r2SCAN predicts that the bound O–vacancy pair, with the vacancy on the N site, in Ta$_5$N$_6$ (P6$_3$/mcm) (remark: not checked against measurements; the real crystal is probably full of vacancies, unlike this ideal one) has a common logarithm of the vacancy content per matrix atom that puts half of the O in O–vacancy complexes at 100 °C of -61.2, a common logarithm of the vacancy content per matrix atom that puts half of the O in O–vacancy complexes at 400 °C of -34.2 and a common logarithm of the vacancy content per matrix atom that puts half of the O in O–vacancy complexes at 800 °C of -21.7. PBEsol on rescaled r2SCAN geometries predicts that the bound O–vacancy pair, with the vacancy on the Al site, in V$_2$AlC (P6$_3$/mmc) (remark: not checked against measurements) has a common logarithm of the vacancy content per matrix atom that puts half of the O in O–vacancy complexes at 100 °C of -7.0, a common logarithm of the vacancy content per matrix atom that puts half of the O in O–vacancy complexes at 400 °C of -4.4 and a common logarithm of the vacancy content per matrix atom that puts half of the O in O–vacancy complexes at 800 °C of -3.2. RPBE on rescaled r2SCAN geometries gives the bound O–vacancy pair, with the vacancy on the Zr site, in ZrC (Fm$\bar{3}$m) (remark: not checked against measurements; the lone vacancy reconstructs, with host C displaced off the lattice sites) a common logarithm of the vacancy content per matrix atom that puts half of the O in O–vacancy complexes at 100 °C of -53.9, a common logarithm of the vacancy content per matrix atom that puts half of the O in O–vacancy complexes at 400 °C of -29.5 and a common logarithm of the vacancy content per matrix atom that puts half of the O in O–vacancy complexes at 800 °C of -18.2. RPBE on rescaled r2SCAN geometries gives the bound O–vacancy pair, with the vacancy on the P site, in MoP (P$\bar{6}$m2) (remark: not checked against measurements) a common logarithm of the vacancy content per matrix atom that puts half of the O in O–vacancy complexes at 100 °C of -36.3, a common logarithm of the vacancy content per matrix atom that puts half of the O in O–vacancy complexes at 400 °C of -20.5 and a common logarithm of the vacancy content per matrix atom that puts half of the O in O–vacancy complexes at 800 °C of -13.1.